[LAK on r2SCAN geometries] low-density amorphous structure of InGaZnO4 at 5.53 grams per cubic centimetre, O atom (bonded to 2 In, 1 Ga and 1 Zn; 3.88 Å from the defect) at an O vacancy holding one H (charge +1; as H on metal; the missing O was bonded to 2 In and 1 Ga; nearest metals Ga at 2.0 Å, In at 2.1 Å, In at 2.7 Å, Ga at 3.0 Å and Zn at 3.3 Å) (remark: such values missed their lab check; a learned potential made the glass): ¹⁷O quadrupolar coupling constant C_Q = 2.33 MHz